First-principles data

PtPd3In4 (space group R3, #146), Cu substitutional on Pd, 1 in 12 by HSE12s (remark: doubtful) → density of states within about 0.4 eV of the Fermi level 0.172 states/eV per atom